Simulation summary

compound & space group & system & theory & remark & result & experimental value \\
\hline
NiCuSe2S2 & P2/m & - & MACE-MPA-0 (machine-learned potential) & - & VRH shear modulus G 26.04 GPa; VRH-averaged elastic modulus E 69.93 GPa & - \\
wurtzite-derived MgGeN2(100) slab & - & t_film = 11.0 Å & DFT-PBEsol & - & γ_surf 1.75 J/m² & - \\
YLaO2H2 & P4/nmm, no. 129 & - & r2SCAN+rVV10 & doubtful: it includes the strain energy of another functional's geometry & heat of formation -2.50 eV per atom & - \\
BiSbTe3 & C2/m, no. 12 & freestanding sheet, 1L & r2SCAN+rVV10 & - & EA 4.19 eV & - \\
Ni2Ge3(10-10) slab & P-3m1, no. 164 & t_film = 7.0 Å & WC & doubtful: it includes the strain energy of another functional's geometry & γ_surf 1.28 J/m² & - \\
Ti3Sr2BaO9 & P-3m1, no. 164 & - & SevenNet-0 (machine-learned potential) & - & heat of formation -3.16 eV per atom & - \\
alpha-cristobalite SiO2 & P41212, no. 92 & neutral V_{Si}, 24 atoms per supercell & HSE06@PBE & - & calculated largest Eg near the Fermi energy 3.573 eV; calculated ε(lowest unoccupied) − ε(highest occupied) 2.469 eV; net spin magnetization integrated over the cell 4 μ_B; maximum atom-resolved spin moment 0.571 μ_B & undoped SiO2 (phase not stated): band gap 9.0 eV (300 K) \\
SnGePI & Pmn21, no. 31 & - & DFT (LDA) & doubtful: it includes the strain energy of another functional's geometry & heat of formation -0.29 eV per atom & - \\
RuTiSr2O6 & P4/mmm, no. 123 & Ba_{Sr}, 1/8 substitution & DFT (LDA) & - & ΔE_sub 0.15 eV & - \\
Ni2LuB2C(100) slab & I4/mmm, no. 139 & t_film = 5.1 Å & DFT (r2SCAN) & - & WF 4.31 eV & - \\
Al5PAs4 & R3m & (11-20) surface, 6.0 Å film & MS2 & - & VBM depth below vacuum 5.61 eV & - \\
GeTiO4 & Pmmm & - & AM05 & - & heat of formation -2.41 eV per atom & - \\
Hf3S4Se2 & P-3m1 & neutral Cu interstitial, 36-atom cell, from the pure elements & AM05 & doubtful: it includes the strain energy of another functional's geometry & defect formation energy 0.46 eV & - \\
Co5Ru(001) slab & P2/m, no. 10 & t_film = 18.6 Å & DFT-PBE & - & calculated bandgap energy 0.00 eV & - \\
bcc Fe(001) slab & - & t_film = 7.0 Å & WC & - & electronic DOS in a window of about ±0.2 eV centered on the Fermi energy 1.240 states/eV per atom; spin polarisation near the Fermi level -23.02 %; maximum atom-resolved spin moment 2.880 μ_B & - \\
AlIn2P2As & Imm2, no. 44 & - & DFT (r2SCAN) & - & calculated bandgap energy 1.36 eV & - \\